DFT results

| crystal | case | functional | remark | result |
|---|---|---|---|---|
| reaction [MoO2Cl2(OH)(H2O)]⁻(aq) ⇌ [MoO3Cl2(H2O)]²⁻(aq) + H⁺(aq) | - | PBE0-D3(BJ)/SMD//B3LYP-D4 with 12 explicit outer waters | the same calculation in ωB97M-V/SMD missed its lab check; the method's mean absolute error on like measurements is 2.2 log units | −log₁₀ Ka (T = 25 °C) 0.7 |
| reaction [VF5(OH)]⁻(aq) ⇌ [VOF5]²⁻(aq) + H⁺(aq) | - | LC-ωPBE-D3(BJ)/SMD//B3LYP-D4 with no outer waters and a literature proton hydration energy | the same calculation in ωB97M-V/SMD missed its lab check; the method's mean absolute error on like measurements is 4.1 log units | −log₁₀ Ka (T = 25 °C) -9.3 |
| aqueous-phase conversion of [In(C6H4O2)(H2O)4]⁺ to [In(C6H4O2)(OH)(H2O)3] with release of H⁺ | ligand, in any protonation state: catecholate | LC-ωPBE-D3(BJ)/SMD//B3LYP-D4 with no outer waters and a literature proton hydration energy | the same calculation in ωB97M-V/SMD missed its lab check; the method's mean absolute error on like measurements is 4.1 log units | −log₁₀ Ka (T = 25 °C) 4.8 |
| aqueous equilibrium [Si(C2H3O2)(OH)4]⁻ ⇌ [SiO2(C2H3O2)(OH)]²⁻ + H2O + H⁺ | ligand, in any protonation state: acetate | ωB97M-V/SMD//B3LYP-D4 with 12 explicit outer waters plus a DLPNO-CCSD(T) correction found without them | the same calculation in ωB97M-V/SMD missed its lab check; the method's mean absolute error on like measurements is 1.9 log units | −log₁₀ Ka (T = 25 °C) 11.7 |
| aqueous-phase conversion of [RuF2(H2O)4]⁺ to [RuF2(OH)(H2O)3] with release of H⁺ | - | r2SCAN-D4/SMD//B3LYP-D4 with no outer waters and a literature proton hydration energy | the same calculation in ωB97M-V/SMD missed its lab check; the method's mean absolute error on like measurements is 4.0 log units | −log₁₀ Ka (T = 25 °C) 2.8 |
| deprotonation of [Fe(C6H5O2)(H2O)4]²⁺ in water to give [Fe(C6H4O2)(H2O)4]⁺ and H⁺ | ligand, in any protonation state: catecholate | r2SCAN-D4/SMD//B3LYP-D4 with 12 explicit outer waters | the same calculation in ωB97M-V/SMD missed its lab check; the method's mean absolute error on like measurements is 2.6 log units; a ligand is largely a radical, so the oxidation state is only formal | −log₁₀ Ka (T = 25 °C) -5.1 |
| the aqueous equilibrium [Ba(OH)(H2O)7]⁺ ⇌ [Ba(OH)2(H2O)5] + H2O + H⁺ | - | LC-ωPBE-D3(BJ)/SMD//B3LYP-D4 with no outer waters and a literature proton hydration energy | the same calculation in ωB97M-V/SMD missed its lab check; the method's mean absolute error on like measurements is 4.1 log units | −log₁₀ Ka (T = 25 °C) 18.2 |
| the aqueous equilibrium [Ta(H3SiO4)(OH)4(H2O)] ⇌ [TaO(H3SiO4)(OH)3(H2O)]⁻ + H⁺ | ligand, in any protonation state: silicate | r2SCAN-D4/SMD//B3LYP-D4 with no outer waters and a literature proton hydration energy | the same calculation in ωB97M-V/SMD missed its lab check; the method's mean absolute error on like measurements is 4.0 log units | −log₁₀ Ka (T = 25 °C) 6.2 |
| the aqueous equilibrium [WO2F3(H2O)]⁻ ⇌ [WO2F3(OH)]²⁻ + H⁺ | - | DLPNO-CCSD(T)/CBS//B3LYP-D4 plus ωB97M-V/SMD solvation with no outer waters and a literature proton hydration energy | the same calculation in ωB97M-V/SMD missed its lab check; the method's mean absolute error on like measurements is 4.4 log units | −log₁₀ Ka (T = 25 °C) 9.7 |
| the aqueous equilibrium [Sb(OH)3] + H2O ⇌ [Sb(OH)4]⁻ + H⁺ | - | r2SCAN-D4/SMD//B3LYP-D4 with no outer waters and a literature proton hydration energy | the same calculation in ωB97M-V/SMD missed its lab check; the method's mean absolute error on like measurements is 4.0 log units | −log₁₀ Ka (T = 25 °C) 15.9 |
| deprotonation of [ScF(H2O)5]²⁺ in water to give [ScF(OH)(H2O)4]⁺ and H⁺ | - | PBE0-D3(BJ)/SMD//B3LYP-D4 with 12 explicit outer waters | the same calculation in ωB97M-V/SMD missed its lab check; the method's mean absolute error on like measurements is 2.2 log units | −log₁₀ Ka (T = 25 °C) 1.1 |
| the aqueous equilibrium [Sn(OH)5(H2O)]⁻ ⇌ [Sn(OH)6]²⁻ + H⁺ | - | ωB97M-V/SMD//B3LYP-D4 with 12 explicit outer waters plus a DLPNO-CCSD(T) correction found without them | the same calculation in ωB97M-V/SMD missed its lab check; the method's mean absolute error on like measurements is 1.9 log units | −log₁₀ Ka (T = 25 °C) 9.3 |
| deprotonation of [Pt(OH)2(H2O)4]²⁺ in water to give [Pt(OH)3(H2O)3]⁺ and H⁺ | - | ωB97M-V/SMD//B3LYP-D4 with 12 explicit outer waters | this method missed its lab check; the method's mean absolute error on like measurements is 1.6 log units | −log₁₀ Ka (T = 25 °C) -1.4; ΔG° of reaction at 25 °C -8.1 kJ/mol |
| deprotonation of [Pd(NH3)(H2O)3]²⁺ in water to give [Pd(NH3)(OH)(H2O)2]⁺ and H⁺ | - | ωB97M-V/C-PCM//B3LYP-D4 with no outer waters and a literature proton hydration energy | the same calculation in ωB97M-V/SMD missed its lab check | −log₁₀ Ka (T = 25 °C) -3.7 |
| the aqueous equilibrium [Ta(HPO4)(OH)3(H2O)2] ⇌ [Ta(HPO4)(OH)4(H2O)]⁻ + H⁺ | ligand, in any protonation state: phosphate | ωB97M-V/C-PCM//B3LYP-D4 with no outer waters and a literature proton hydration energy | the same calculation in ωB97M-V/SMD missed its lab check | −log₁₀ Ka (T = 25 °C) -2.4 |
| aqueous-phase conversion of [PbF(H2O)3]⁺ to [PbF(OH)(H2O)2] with release of H⁺ | - | PBE0-D3(BJ)/SMD//B3LYP-D4 with 12 explicit outer waters | the same calculation in ωB97M-V/SMD missed its lab check; the method's mean absolute error on like measurements is 2.2 log units | −log₁₀ Ka (T = 25 °C) 4.6 |
| deprotonation of [Pt(NH3)(H2O)3]²⁺ in water to give [Pt(NH3)(OH)(H2O)2]⁺ and H⁺ | - | LC-ωPBE-D3(BJ)/SMD//B3LYP-D4 with no outer waters and a literature proton hydration energy | the same calculation in ωB97M-V/SMD missed its lab check; the method's mean absolute error on like measurements is 4.1 log units | −log₁₀ Ka (T = 25 °C) 1.4 |
| the aqueous equilibrium [In(HSO4)(H2O)5]²⁺ ⇌ [In(SO4)(H2O)5]⁺ + H⁺ | ligand, in any protonation state: sulfate | PBE0-D3(BJ)/SMD//B3LYP-D4 with 12 explicit outer waters | the same calculation in ωB97M-V/SMD missed its lab check; the method's mean absolute error on like measurements is 2.2 log units | −log₁₀ Ka (T = 25 °C) -4.6 |
| aqueous acid–base equilibrium [NbOCl(OH)2(H2O)2] ⇌ H⁺ + [NbOCl(OH)3(H2O)]⁻ | - | r2SCAN-D4/SMD//B3LYP-D4 with 12 explicit outer waters | the same calculation in ωB97M-V/SMD missed its lab check; the method's mean absolute error on like measurements is 2.6 log units | −log₁₀ Ka (T = 25 °C) -0.2 |
| aqueous acid–base equilibrium [Pt(OH)2(H2O)2] ⇌ H⁺ + [Pt(OH)3(H2O)]⁻ | - | ωB97M-V/C-PCM//B3LYP-D4 with no outer waters and a literature proton hydration energy | the same calculation in ωB97M-V/SMD missed its lab check | −log₁₀ Ka (T = 25 °C) 9.4 |
| [Si(C2H4NO2)2(OH)2](aq) + H2O ⇌ [Si(C2H4NO2)2(OH)3]⁻(aq) + H⁺(aq) | ligand, in any protonation state: glycinate | ωB97M-V/C-PCM//B3LYP-D4 with no outer waters and a literature proton hydration energy | the same calculation in ωB97M-V/SMD missed its lab check | −log₁₀ Ka (T = 25 °C) 15.5 |
| reaction [Ta(O2)(OH)4(H2O)]⁻(aq) ⇌ [Ta(O2)(OH)5]²⁻(aq) + H⁺(aq) | ligand, in any protonation state: peroxide | ωB97M-V/SMD//B3LYP-D4 with no outer waters and a literature proton hydration energy | this method missed its lab check; the method's mean absolute error on like measurements is 4.1 log units | −log₁₀ Ka (T = 25 °C) 7.9; ΔG° of reaction at 25 °C 44.9 kJ/mol |
| reaction [B(HO2)(OH)3]⁻(aq) ⇌ [B(O2)(OH)3]²⁻(aq) + H⁺(aq) | ligand, in any protonation state: peroxide | r2SCAN-D4/SMD//B3LYP-D4 with 12 explicit outer waters | the same calculation in ωB97M-V/SMD missed its lab check; the method's mean absolute error on like measurements is 2.6 log units | −log₁₀ Ka (T = 25 °C) 7.4 |
| deprotonation of [Fe(C3H4N2)(H2O)5]²⁺ in water to give [Fe(C3H4N2)(OH)(H2O)4]⁺ and H⁺ | ligand, in any protonation state: imidazole | PBE0-D3(BJ)/SMD//B3LYP-D4 with no outer waters and a literature proton hydration energy | the same calculation in ωB97M-V/SMD missed its lab check; the method's mean absolute error on like measurements is 4.1 log units | −log₁₀ Ka (T = 25 °C) 11.1 |